{"compound": "breaking of the Si–N bond by two molecules of aqueous HF in a Si(OH)₃-N(SiH₃)₂ cluster representing silicon nitride", "system": "reactants plus 3 explicit H2O, preformed etchant complex conc. 1 M, associative mechanism, alt. to lowest path found", "method": "ωB97M-V/C-PCM//B3LYP-D4", "remark": "this method missed its lab check; ωB97M-V's Si-N barriers are far below those from measured etch rates", "Gibbs free energy barrier at 25 °C (largest rise from the reactants or any preceding minimum) [kJ mol⁻¹]": 68.9}